{"compound": "monoclinic Sr2AuCu", "space_group": "No. 11", "method": "DFT (r2SCAN)", "electronic DOS in a window of about ±0.2 eV centered on the Fermi energy [states/eV per atom]": 0.535}
{"compound": "trigonal WMoCrC3", "space_group": "No. 156", "system": "(11-20) surface plane, d_slab = 7.1 Å", "method": "hybrid DFT (HSE06)", "electronic DOS in a window of about ±0.2 eV centered on the Fermi energy [states/eV per atom]": 0.305}
{"compound": "W6Ag", "space_group": "C2/m", "system": "(100) surface, 9.4 Å film", "method": "optB88-vdW", "electronic DOS in a window of about ±0.2 eV centered on the Fermi energy [states/eV per atom]": 0.757}
{"compound": "LaRhSiN", "space_group": "P4/nmm", "system": "(100) surface, 7.9 Å film", "method": "DFT (PBEsol)", "electronic DOS in a window of about ±0.2 eV centered on the Fermi energy [states/eV per atom]": 0.377}
{"compound": "W3Al8", "system": "thin (100)-oriented layer, ~13 Å thick ({320} of the parent tetragonal lattice), outermost Al replaced by Cu", "method": "hybrid DFT (HSE06)", "electronic DOS in a window of about ±0.2 eV centered on the Fermi energy [states/eV per atom]": 0.142}
{"compound": "Pd3AgTe", "space_group": "P21/m", "system": "(010) surface, 9.4 Å film", "method": "DFT (r2SCAN)", "electronic DOS in a window of about ±0.2 eV centered on the Fermi energy [states/eV per atom]": 0.421}
{"compound": "monoclinic CaIn3Bi2", "space_group": "No. 15", "system": "(001) surface plane, d_slab = 13.2 Å", "method": "hybrid DFT (HSE06)", "electronic DOS in a window of about ±0.2 eV centered on the Fermi energy [states/eV per atom]": 0.269}
{"compound": "CsCl-type uranium arsenide", "system": "(110) surface plane, d_slab = 12.2 Å", "method": "DFT (r2SCAN)", "electronic DOS in a window of about ±0.2 eV centered on the Fermi energy [states/eV per atom]": 0.716, "DOS spin polarization near EF [%]": 76.00, "largest local spin magnetic moment μ_spin [μB]": 2.809}
{"compound": "monoclinic Au8Ga3Sn2", "space_group": "No. 12", "system": "(100) surface plane, d_slab = 20.0 Å", "method": "BEEF-vdW", "electronic DOS in a window of about ±0.2 eV centered on the Fermi energy [states/eV per atom]": 0.373}
{"compound": "CoGaGe", "system": "thin (110)-oriented layer, ~10 Å thick, indexed on the ordered crystal's axes, outermost Co replaced by Fe", "method": "DFT-LDA", "electronic DOS in a window of about ±0.2 eV centered on the Fermi energy [states/eV per atom]": 0.809, "DOS spin polarization near EF [%]": -26.67, "largest local spin magnetic moment μ_spin [μB]": 1.329}
{"compound": "FeRh2Sn", "space_group": "I4/mmm", "system": "(100) surface, 8.2 Å film", "method": "SOGGA", "electronic DOS in a window of about ±0.2 eV centered on the Fermi energy [states/eV per atom]": 0.935, "largest local spin magnetic moment μ_spin [μB]": 3.224}
{"compound": "hexagonal SrPtZn", "space_group": "No. 189", "system": "(10-10) surface plane, d_slab = 12.5 Å", "method": "DFT-LDA", "electronic DOS in a window of about ±0.2 eV centered on the Fermi energy [states/eV per atom]": 0.314}
{"compound": "tetragonal Sc3ZrPd2", "space_group": "No. 123", "system": "(101) surface plane, d_slab = 12.6 Å", "method": "DFT (r2SCAN)", "remark": "doubtful", "electronic DOS in a window of about ±0.2 eV centered on the Fermi energy [states/eV per atom]": 0.993}
{"compound": "BaCaAg2Zn2", "space_group": "P-3m1", "system": "(11-20) surface, 4.7 Å film", "method": "r2SCAN+SOC", "remark": "doubtful", "electronic DOS in a window of about ±0.2 eV centered on the Fermi energy [states/eV per atom]": 0.727}
{"compound": "orthorhombic Au3In5Sn", "space_group": "No. 44", "system": "(100) surface plane, d_slab = 9.2 Å", "method": "hybrid DFT (HSE06)", "remark": "doubtful", "electronic DOS in a window of about ±0.2 eV centered on the Fermi energy [states/eV per atom]": 0.350}
{"compound": "tetragonal TiAgCuAl", "space_group": "No. 99", "system": "(110) surface plane, d_slab = 4.0 Å", "method": "DFT (r2SCAN)", "electronic DOS in a window of about ±0.2 eV centered on the Fermi energy [states/eV per atom]": 1.011}